RhNi5Cu6 (space group P2/m), (001) surface, 18.4 Å film; PBEsol; magnetization M: 0.1 Bohr magnetons per atom
BiHO₆Se₂ (space group Cmc2₁, orthorhombic), neutral antisite bismuth on the selenium sublattice (Bi_Se) (site 2 of 2), 60-atom supercell, referenced to the pure elements; rVV10; formation energy: 0.4 eV